DFT results

| Compound | Case | Method | Remark | Result |
|---|---|---|---|---|
| freestanding (111)-oriented Hf<sub>0.5</sub>Zr<sub>0.5</sub>O<sub>2</sub> thin film 6 cation layers thick, cut from the ferroelectric orthorhombic Pca2_1 phase | polar axis c, Hf and Zr in alternate planes, 1×2 cell, with 2 × (OH⁻ added on the positive face and H⁺ added on the negative face), doped with 1 Si for Hf per 91 Å² cell, dopants in the outermost cation layer at the polarization's positive face | one-shot HSE06 on r2SCAN+rVV10 orbitals and geometries | not checked against measurements; includes a lasting rearrangement of the host | Si substitution energy referenced to α-cristobalite (taken up) and monoclinic HfO<sub>2</sub> (given off) 0.813 eV per Si |
| antipolar Pbca HfO<sub>2</sub> (001) slab in vacuum (6 cation layers) | bare surfaces, (hkl) referred to 10.0 × 5.2 × 5.0 Å, 1 Si-for-Hf substitution per 52 Å² cell, dopants in the second cation layer | r2SCAN+rVV10 | not checked against measurements; includes a lasting rearrangement of the host | Si substitution energy referenced to α-cristobalite (taken up) and monoclinic HfO<sub>2</sub> (given off) 0.576 eV per Si; ΔE<sub>vac</sub>(doped) − ΔE<sub>vac</sub>(undoped) with ΔE<sub>vac</sub> taken as dopant-side face minus far face -0.34 eV |
| substrate-free ZrO<sub>2</sub> film 6 cation layers thick, cut parallel to the (101) plane of the tetragonal P42/nmc crystal | indexed on a 3.6 × 3.6 × 5.2 Å cell, with 2 H2O taken up on each face, doped with 1 Si for Zr per 45 Å² cell, dopants in the second cation layer | PBEsol on r2SCAN+rVV10 geometries | not checked against measurements | Si substitution energy referenced to α-cristobalite (taken up) and monoclinic ZrO<sub>2</sub> (given off) 0.333 eV per Si |